Computed values

LDA on r2SCAN+rVV10 geometries run on freestanding Hf₀.₅Zr₀.₅O₂ membrane with (1̄11) faces and 6 cation layers, derived from the monoclinic P21/c polymorph, Hf and Zr in alternate planes, bare, doped with 2 Lu for Hf and 1 O vacancy per 44 Å² cell, dopants in the outermost cation layer (remark: not checked against measurements) finished: solution energy (taking up bixbyite Lu2O3 and giving off monoclinic HfO2) = -0.157 eV per Lu, change on doping in the vacuum-level step (face near the dopants minus far face) = -0.85 eV